First-principles data

crystal & method & work of separation [J/m²] & shortest distance across [Å] & interface dipole [eV] \\
\hline
Pm-3m RbCaF3(110) on F-43m SiGe(110) & r²SCAN+rVV10 & 0.95 & 1.69 & -1.98 \\
P63mc GaN(11-20) on P-4m2 AlGaAs2(112) [zincblende (110)] & r²SCAN+rVV10 & 1.31 & 1.90 & -0.10 \\